Computed values

ZrO₂ (polar orthorhombic, No. 29) doped with Si and Sn on 3.12% and 3.12% of the cation sites respectively, zero stress, one Zr₃₀SiSnO₆₄ SQS supercell, coherent switching, oxygen moving across the cation planes, Pbcm pathway by GGA-PBEsol (remark: the same calculation in r2SCAN+rVV10 missed its lab check; real films switch at far lower fields) => ideal coercive field from the steepest point of the switching energy profile, forward 16.1 MV/cm, intrinsic coercive field from the maximum slope of the switching path, backward 17.0 MV/cm
wurtzite-structure GaN containing 8.33 at.% calcium and 8.33 at.% zirconium relative to total cations, (0001) film, 0% biaxial strain, Ga₄₀Ca₄Zr₄N₄₈ SQS cell, homogeneous polarization switching via the h-BN-like structure by LDA (remark: the same calculation in r2SCAN+rVV10 missed its lab check; real films switch at far lower fields) => ideal coercive field from the steepest point of the switching energy profile, forward 34.7 MV/cm, intrinsic coercive field from the maximum slope of the switching path, backward 33.7 MV/cm